Formula & Symmetry & Case & Functional & Remark & Result \\
\hline
TiGaAl & No. 141 & - & SG4 & - & atomic volume 15.4 Å³ per atom \\
Ti₂In & No. 194 & - & HSE06 & - & computed band gap Eg 0.00 eV \\
TaWMo₂P₄(112̄0) slab & No. 156 & film 6.4 angstroms in thickness & optB88-vdW & - & WF 4.62 eV \\
Cd₂HgTe₃(0 1 0) slab & No. 44 & film 20.7 angstroms in thickness & HSE06 & - & surface energy per unit area 0.23 J/m2 \\
TaSn₃S₆Se₂ & - & neutral Sn vacancy (next to 6 S) in a sheet, vs. pure elements, 36 atoms/cell & PET-OMAD-S (machine-learned potential) & - & formation energy 3.20 eV \\
Ba2GaSnAs & P-1 & neutral Sn-on-As antisite, 30-atom cell & LC-ωPBE & doubtful & computed maximum gap around the Fermi energy 4.233 eV; computed energy gap between occupied and unoccupied states 4.233 eV \\
MnAl2Si & P63/mmc & - & PBEsol & - & density of states N(E) averaged over approximately EF ± 0.4 eV 0.457 states/eV per atom \\
K2TiWN4 & I-4 & neutral Ti-on-K antisite (site 1 of 2), 40-atom cell & PBEsol & - & total spin moment ms of the cell 3 Bohr magnetons; maximum site-projected spin moment 1.463 Bohr magnetons \\
ScAsTe & No. 62 & - & PBEsol & - & E_f -1.05 eV per atom \\
Fe2Al & - & (0001) film, about 10 Å thick ({111} on the underlying cubic axes), with Co for the outermost Fe & optB86b-vdW & - & WF 4.29 eV \\
Pt4Ag & C2/m & - & PBEsol & - & atomic volume 15.3 Å³ per atom \\
CoNi3Cu2Al6 & Amm2 & neutral Ni vacancy (site 3 of 3), 24-atom cell & PBEsol & - & density of states N(E) averaged over approximately EF ± 0.4 eV 0.408 states/eV per atom \\
MgFeCr₄O₈ & No. 44 & - & HSEsol & - & maximum site-projected spin moment 3.397 Bohr magnetons \\
Fe₆Co₂PdPtNi₆ & No. 42 & - & r2SCAN & - & density of states N(E) averaged over approximately EF ± 0.4 eV 0.691 states/eV per atom; electron spin polarization in an energy window around EF -62.50 %; maximum site-projected spin moment 3.176 Bohr magnetons; ΔE_mix vs. Pmm2 Fe₃CoPtNi₃ and Pmm2 Fe₃CoPdNi₃ -1.792 meV/atom \\
SmAu₂Si₂ & No. 139 & - & HSE06 & - & computed band gap Eg 0.00 eV \\
Na₃LaCl₆(112̄0) slab & No. 148 & film 10.5 angstroms in thickness & PBEsol & - & EA 3.06 eV \\